First-principles data

amorphous In-Ga-Zn oxide (In:Ga:Zn = 4:1:1), defect-free by LAK ΔSCF on r2SCAN geometries (remark: such values missed their lab check; a learned potential made the glass) → change in mean BE(O 1s) − BE(Ga 2p), quenched minus crystalline β-Ga2O3, mean of 7 quenched samples -0.43 eV, ΔΔE_B(O 1s − Ga 2p), site mean, relative to crystalline β-Ga2O3, minimum of 7 quenched samples -0.53 eV, Δ(mean ΔBE O 1s − Ga 2p) vs crystalline β-Ga2O3, highest among 7 quenched samples -0.27 eV, 1 × standard deviation of the change in the average binding-energy difference, O 1s minus Ga 2p, over 7 melt-quenched models 0.09 eV, sample-averaged shift (7 quenched samples) in the mean O 1s minus In 3d binding-energy difference, referenced to crystalline In2O3 0.00 eV, change in the average core-level binding-energy difference O 1s minus In 3d from crystalline In2O3, minimum among 7 quenched samples -0.07 eV